Computed values

formula & system & method & remark & length of the newly formed Ni-S bond in the product [angstrom] & length of the newly formed H-O bond in the product [angstrom] \\
\hline
alpha-cristobalite SiO$_2$ (101) surface, single silanol coverage 4.9 /nm² & reaction O-Ni(iPr-amd)* + H2S → O-Ni(SH)* + HiPr-amd (co-reactant's ligand exchange; following O-H* + Ni(iPr-amd)2 → O-Ni(iPr-amd)* + HiPr-amd; the grafted Ni is bonded to one O and one OH of the surface; iPr-amd = N,N'-diisopropylacetamidinato), 1.63 nm² supercell & r²SCAN+rVV10 & the reference surface isn't in its lowest form; the reference surface relaxed to a lower form & 2.14 & 0.96 \\